Computed values

crystal  symmetry  case  method  result
zinc-blende InAs  F-43m  Sn on In's site, charge +1  PBEsol  distance from Sn to As (the 4 nearest As) 2.64 Å
zinc-blende GaAs  -  tin substitutional on gallium, charge state +1  r2SCAN  distance from Sn to As (the 4 nearest As) 2.60 Å; stretching force constant between Sn and As (the 4 nearest As) 6.8 eV/Å²